monoclinic Al1 Ga4 In1 N6 (#8) by DFT (r2SCAN) => lowest optical phonon at the zone centre (negative if imaginary) 135.0 cm⁻¹, mean electronic relative permittivity 5.469, long-wavelength refractive index (mean over directions) 2.339
rhombohedral B1 I1 N2 Sr2 (#166) by DFT (PBEsol) => lowest optical phonon at the zone centre (negative if imaginary) 50.58 cm⁻¹, mean electronic relative permittivity 4.036, long-wavelength refractive index (mean over directions) 2.009, birefringence (extraordinary less ordinary index) 0.091
cubic Ni1 Si1 V1 (#216) by DFT (PBE) => lowest optical phonon at the zone centre (negative if imaginary) 268.4 cm⁻¹
wurtzite GaN, biaxially strained by +2% in the (0001) plane by Stillinger-Weber (force field) => lowest optical phonon at the zone centre (negative if imaginary) 170.4 cm⁻¹
hexagonal Al1 Ta1 W1 (#187) by MACE-MPA-0 (machine-learned potential) => lowest optical phonon at the zone centre (negative if imaginary) -121.8 cm⁻¹
orthorhombic B1 Co1 Mn1 (#62) by PET-OMat-S (machine-learned potential) (remark: not the ground state) => lowest optical phonon at the zone centre (negative if imaginary) 181.5 cm⁻¹
Pd2PSb2Cl (P21) by PET-OMat-S (machine-learned potential) => lowest optical phonon at the zone centre (negative if imaginary) 38.62 cm⁻¹
rhombohedral Cd2 Mg1 O5 Zn2 (#160) by PBE+D3(BJ) (remark: doubtful) => lowest optical phonon at the zone centre (negative if imaginary) 25.07 cm⁻¹